Ti₃CrAl₂N₂ (titanium chromium aluminum nitride) (P6₃/mmc) by r²SCAN → formation energy -1.1 eV per atom
CoPd₇Si₄ (cobalt palladium silicide) (P-62m) by r²SCAN (remark: the magnetic order is undecided) → net magnetic moment 0.0 μB per atom